Crystal; Space group; System; Theory; Result
Ir-Rh-Ni compound IrRhNi2; P4mm; Al atom occupying a Ni lattice site (Al_Ni) (next to 4 Ir and 8 Ni), 1 in 16; DFT-PBEsol; "density of states within about 0.4 eV of the Fermi energy 1.507 states/eV per atom; degree of spin polarisation around E_F -2.90 %; largest local magnetic moment (spin contribution) 0.124 μ_B"
NiGeP3(010) surface; Cc; 5.3 Å film; DFT (r2SCAN); WF 4.63 eV